RPBE//rev-vdW-DF2 predicts that MoO(EtCp) adsorbed on Mo(110) (remark: the same calculation in rev-vdW-DF2 missed its lab check) has a reaction energy to form it from solid molybdenum and gaseous CH4, H2O and H2 of 6.57 eV.